DFT results

* tetragonal Ti₃Zn₂Ga (space group P4/mmm, no. 123), +1.5% biaxial strain in the (001) plane: DFT (PBEsol) density of states within about 0.2 eV of the Fermi level 0.954 states/eV per atom, energy relative to the unstrained cell 2.842 meV/atom, mean in-plane stress, positive in tension 1.712 GPa
* Pd2CuSn2 (space group P-3m1): DFT (r2SCAN) density 9.275 g/cm³, mean distance to the nearest neighbour 2.700 Å, lattice constant a 4.406 Å, lattice constant c 5.471 Å, mean distance from the Cu site to its 6 nearest neighbours 2.698 Å
* monoclinic ordered Al₀.₂₅Ga₀.₇₅S (space group C2, no. 5): DFT (r2SCAN) mean distance from the S site to its 4 nearest neighbours 2.506 Å
* monoclinic CsK₂Ag₃C₆ (space group C2/m, no. 12): DFT (r2SCAN) mean distance from Cs to its 8 nearest neighbours 3.306 Å, mean distance from K to its 8 nearest neighbours 3.181 Å
* cubic Ca₃MgTe₄ (space group Pm3̄m, no. 221): PET-OMAD-S (machine-learned potential) shear modulus (Hill average) 26.30 GPa, Young's modulus (Hill average) 63.88 GPa, highest zone-centre vibration of the computed cell 188.0 cm⁻¹, energy of mixing from CaTe and MgTe in the Fm-3m structure 30.21 meV/atom, Poisson's ratio (Hill average) 0.214, longitudinal speed of sound in a polycrystal 3.988 km/s
* AcCuOTe (space group P4/nmm): TM computed band gap 1.08 eV
* rhombohedral Sr₂AuP (space group R3̄m, no. 166): DFT (PBEsol) lowest optical phonon at the zone centre (negative if imaginary) 67.12 cm⁻¹, mean lattice thermal conductivity at 300 K 1.148 W/(m K), lattice thermal conductivity across the c axis at 300 K 1.220 W/(m K), lattice thermal conductivity along the c axis at 300 K 1.005 W/(m K), mean lattice thermal conductivity at 300 K with a single isotope of each element 1.149 W/(m K)
* tetragonal NbMo₅W₂ (space group P4̄m2, no. 115): WC density of states within about 0.4 eV of the Fermi level 0.675 states/eV per atom